Calculated properties

K₂CeYS₄ (space group No. 10); r²SCAN+rVV10 shifted to the HSE06 gap; n(0) 2.00; optical dielectric constant 4.01; refractive index at a wavelength of 589 nm 2.06; long-wavelength refractive-index anisotropy 0.093; birefringence at a wavelength of 589 nm 0.109; ν_d 23
NaSrInAs₂ (space group No. 12); r²SCAN+rVV10 shifted to the HSE06 gap; n(0) 2.97; optical dielectric constant 8.83; refractive index at a wavelength of 589 nm 3.28; long-wavelength refractive-index anisotropy 0.238; birefringence at a wavelength of 589 nm 0.065; E_onset (direct absorption, α = 1/μm) 1.04 eV